DFT results

r2SCAN+rVV10 predicts that MoOBr3Cl (space group P1) has an average electron effective mass of 1.01 mₑ.
r2SCAN predicts that CdMgZn4O6 (space group Cm, monoclinic) has an average electron effective mass of 0.21 mₑ.
PBEsol gives cristobalite-type GeO2 (space group P41212, tetragonal) an average electron effective mass of 0.45 mₑ.
N12 predicts that Cu4Si2Se5S (space group Cm, monoclinic) has an average electron effective mass of 0.15 mₑ.
optPBE-vdW predicts that Ga2PbBr6 (space group R3, rhombohedral) has an average electron effective mass of 0.52 mₑ.
LDA predicts that InSnI3 (space group R-3, rhombohedral) has an average electron effective mass of 0.53 mₑ.
r2SCAN predicts that CdHfO3 (space group Pnma, orthorhombic) has an average electron effective mass of 0.34 mₑ.
BLYP predicts that Ca2AgAu3Ge2S8 (space group P2, monoclinic) has an average electron effective mass of 0.35 mₑ.
r2SCAN+D3(BJ) predicts that Hg6AsP3Cl4 (space group P1, triclinic) has an average electron effective mass of 0.50 mₑ.
SG4 predicts that CdZn2S2Te (space group P3m1, trigonal) (remark: doubtful: the gap is so narrow that the bands may be inverted) has an average electron effective mass of 0.09 mₑ.
PBEsol gives Mg2SnSiAs4 (space group I-4) an average electron effective mass of 0.10 mₑ.
LDA gives CdHgTe2 (space group P21/c) an average electron effective mass of 0.21 mₑ.
r2SCAN predicts that CdMg2Zn2O5 (space group C2, monoclinic) has an average electron effective mass of 0.27 mₑ.
PBEsol+D3(BJ) gives RbKBa4Bi2O10 (space group C2/m, monoclinic) an average electron effective mass of 0.62 mₑ.
SCAN gives Bi3Sb3S4Te5 (space group P1, triclinic) an average electron effective mass of 0.20 mₑ.
r2SCAN+rVV10 gives CaMgGe (space group P4/nmm, tetragonal) (remark: doubtful) an average electron effective mass of 0.45 mₑ.
MVS gives In6AlGaPtO8 (space group F-43m, cubic) an average electron effective mass of 0.18 mₑ.
r2SCAN gives Ag2VPO6 (space group C2/m, monoclinic) (remark: doubtful) an average electron effective mass of 3.59 mₑ.
PBEsol gives SrLiBiTe3 (space group P21/m, monoclinic) an average electron effective mass of 0.19 mₑ.
r2SCAN predicts that K3ScH5F (space group P1, triclinic) has an average electron effective mass of 1.15 mₑ.
mBJ gives Ag2CdSnS3Se (space group Cm, monoclinic) an average electron effective mass of 0.23 mₑ.
LDA gives a sheet of YGaI4 (space group C2/m) (2 layers) (remark: doubtful: the result may have an error that comes from the set-up or the analysis) an average electron effective mass of 0.55 mₑ.
r2SCAN gives Cs2SrPb2Se4 (space group C2/m) an average electron effective mass of 0.39 mₑ.
PBEsol+D3(BJ) predicts that SrSbAsO6 (space group P312) has an average electron effective mass of 0.41 mₑ.
PBEsol gives RbLiCdS2 (space group C2/m, monoclinic) an average electron effective mass of 0.26 mₑ.
r2SCAN predicts that BaCuAs (space group I41md, tetragonal) (remark: doubtful: the gap is so narrow that the bands may be inverted) has an average electron effective mass of 0.10 mₑ.
r2SCAN predicts that InAl2Ga3PAs5 (space group Cm, monoclinic) has an average electron effective mass of 0.08 mₑ.
HSE12+SOC gives Li2NbO3 (space group C2/m, monoclinic) an average electron effective mass of 1.75 mₑ.
BLYP predicts that Pb5SSe3Te (space group I4mm) has an average electron effective mass of 0.60 mₑ.
vdW-DF2 predicts that SrVSbO6 (space group Cm, monoclinic) (remark: doubtful) has an average electron effective mass of 3.57 mₑ.
LDA gives Pb4Cd2S3Se3 (space group C2/m) (remark: doubtful: the gap is so narrow that the bands may be inverted) an average electron effective mass of 0.17 mₑ.
r2SCAN gives Cs2AgBiI4Br2 (space group I4/mmm, tetragonal) an average electron effective mass of 0.24 mₑ.